At the HSE06 level, YRu$_4$P$_2$ (space group P4$_2$/mnm) shows a theoretical band gap of 0.00 eV.
According to HSE06, the (11$\bar{2}$0) facet of ZnSe (space group R3m) (6.0-Å-thick slab) has a theoretical band gap of 3.28 eV. As measured, bulk ZnSe (cubic (Td)) has a band gap of 2.82 eV (single crystal, direct).
According to BEEF-vdW, the (100) facet of Ir$_3$Zn$_7$ (space group C2/m) (6.7-Å-thick slab) has a theoretical band gap of 0.00 eV.
According to r²SCAN+D3(BJ), Ba2HfSe4 (space group I4/mmm) has a theoretical band gap of 0.81 eV.
At the PBEsol+D3(BJ)+SOC level, the (10$\bar{1}$0) facet of Ba$_2$Ag (space group P$\bar{3}$m1) (16.4-Å-thick slab) shows a theoretical band gap of 0.00 eV.
According to HISS+SOC, the (100) facet of PtB (space group I4/mmm) (5.7-Å-thick slab) has a theoretical band gap of 0.00 eV.
At the r²SCAN+rVV10 level, the (110) facet of Zr$_4$VN$_4$ (space group I4/m) (9.8-Å-thick slab) shows a theoretical band gap of 0.00 eV.
According to r²SCAN+rVV10, a two-dimensional (2D) nanosheet of Sb$_4$S$_2$SeTe$_3$ (space group Cm) (3-layer slab) has a theoretical band gap of 0.00 eV.
According to r²SCAN, a (100) film of Mg2LaZn2 (about 9 Å thick (on the ordered crystal's own axes), with Ce for the outermost La) (remark: doubtful: the cell isn't fully relaxed) has a theoretical band gap of 0.00 eV.
According to HSE06+D3(BJ), Pt3TiTeSe7 (space group Cm) has a theoretical band gap of 0.00 eV.
According to HSE12s, NpAsTe (space group P4/nmm) has a theoretical band gap of 0.00 eV.
At the HSE06 level, the (110) facet of Ti$_4$TaRu (space group C2/m) (11.6-Å-thick slab) shows a theoretical band gap of 0.00 eV.